Calculated properties

Q: What does PBEsol give for the (010) face of monoclinic MgCd3Te4 (space group Cm, No. 8) (film thickness 6.9 Å)?
A: The E_surf is 0.3 J m-2.

Task: estimate the HSE06 result for the (010) face of monoclinic AgAuCuSn (space group P21/m, No. 11) (film thickness 9.0 Å) (remark: doubtful: it includes the strain energy of another functional's geometry).
Answer: E_surf 0.8 J m-2

Q: What does HSE06 give for the (101) surface of Y5Sc4Rh4 (space group I4/m) (11.8 Å film) (remark: doubtful: it includes the strain energy of another functional's geometry)?
A: The E_surf is 1.1 J m-2.

Task: estimate the r2SCAN+rVV10 result for the (110) face of cubic MnRuIrGe (space group F-43m, No. 216) (film thickness 4.2 Å) (remark: doubtful).
Answer: E_surf 2.2 J m-2

Task: estimate the HISS result for the (100) face of orthorhombic RuIn3 (space group Pnma, No. 62) (film thickness 7.3 Å) (remark: doubtful: it includes the strain energy of another functional's geometry).
Answer: E_surf 1.4 J m-2

Q: What does PBEsol give for the (110) surface of Ba2AuCu (space group Fm-3m) (11.0 Å film)?
A: The E_surf is 0.5 J m-2.

Task: estimate the r2SCAN+D3(BJ) result for the (010) surface of KNa2P (space group Pmmn) (6.4 Å film).
Answer: E_surf 0.4 J m-2

Task: estimate the PET-OMat-S (machine-learned potential) result for the (0001) face of hexagonal MgAg3 (space group P63/mmc, No. 194) (film thickness 7.1 Å).
Answer: E_surf 0.8 J m-2

Task: estimate the r2SCAN result for the (010) face of monoclinic PbCdOCl2 (space group P21/c, No. 14) (film thickness 6.0 Å).
Answer: E_surf 0.2 J m-2

Task: estimate the MACE-MPA-0 (machine-learned potential) result for the (100) surface of IrB (space group P4/nmm) (17.1 Å film).
Answer: E_surf 2.2 J m-2

Task: estimate the HSE06 result for the (001) face of tetragonal Ta2Al (space group I41/amd, No. 141) (film thickness 12.9 Å) (remark: doubtful: it includes the strain energy of another functional's geometry).
Answer: E_surf 2.3 J m-2

Q: What does MACE-MPA-0 (machine-learned potential) give for the (001) face of monoclinic Sc4FeTe (space group C2/c, No. 15) (film thickness 5.1 Å)?
A: The E_surf is 1.0 J m-2.

Q: What does r2SCAN give for the (010) face of monoclinic Ba3MoO6 (space group C2/m, No. 12) (film thickness 12.1 Å) (remark: doubtful: the cells may differ in a second way, such as a distortion that only some of them made, so their differences needn't come from the stated change)?
A: The E_surf is 0.6 J m-2.

Q: What does HISS give for the (0001) face of hexagonal Hf3ZrIn3 (space group P63/m, No. 176) (film thickness 7.5 Å) (remark: doubtful: it includes the strain energy of another functional's geometry)?
A: The E_surf is 1.4 J m-2.

Task: estimate the HSE06 result for the (100) surface of TiPd2Au4 (space group C2/m) (9.0 Å film) (remark: doubtful: it includes the strain energy of another functional's geometry).
Answer: E_surf 1.4 J m-2

Task: estimate the HSE06 result for the (010) face of orthorhombic RbAgH2Br4 (space group I222, No. 23) (film thickness 12.1 Å).
Answer: E_surf 0.0 J m-2

Q: What does PET-OMat-S (machine-learned potential) give for the (11-20) face of hexagonal MnCoGe (space group P63/mmc, No. 194) (film thickness 6.0 Å)?
A: The E_surf is 1.6 J m-2.

Task: estimate the HSE06 result for the (11-20) surface of CaLaPt4In2 (space group P-6m2) (4.6 Å film) (remark: doubtful: it includes the strain energy of another functional's geometry).
Answer: E_surf 1.0 J m-2

Q: What does SevenNet-l3i5 (machine-learned potential) give for the (10-10) surface of YZr3 (space group P63/mmc) (11.4 Å film)?
A: The E_surf is 0.7 J m-2.

Task: estimate the r2SCAN+D3(BJ)-ATM result for the (001) face of cubic BaIrGe (space group P213, No. 198) (film thickness 10.1 Å).
Answer: E_surf 1.0 J m-2

Task: estimate the LDA result for the (010) face of monoclinic Cd4HgSeTe4 (space group Cm, No. 8) (film thickness 4.5 Å).
Answer: E_surf 0.3 J m-2

Task: estimate the PET-OMat-S (machine-learned potential) result for the (10-11) surface of Fe2Ir3 (space group R-3m) (6.9 Å film).
Answer: E_surf 2.5 J m-2

Q: What does PBEsol give for the (10-10) face of rhombohedral LiF2H (space group R-3m, No. 166) (film thickness 4.3 Å)?
A: The E_surf is 0.6 J m-2.

Q: What does HISS give for the (100) face of orthorhombic GaAl2As3 (space group Pmn21, No. 31) (film thickness 4.0 Å) (remark: doubtful: it includes the strain energy of another functional's geometry)?
A: The E_surf is 0.7 J m-2.